Simulation summary

Q: What does MACE-MPA-0 (machine-learned potential) give for NiSi4Ti2W in Pm, #6?
A: The bulk modulus K is 180 GPa.

Task: estimate the SevenNet-l3i5 (machine-learned potential) result for RuWCN in P3m1.
Answer: volume per atom 10.6 Å³/atom